Calculated properties

Crystal  Symmetry  System  Method  Electronic DOS in a window of about ±0.2 eV centered on the Fermi energy [states/eV per atom]  Strain energy [meV atom⁻¹]  Mean biaxial stress (tension positive) [GPa]
hexagonal Hf2S  P63/mmc, No. 194  +0.75% (0001) biaxial strain  HSE  0.310  1.718  1.905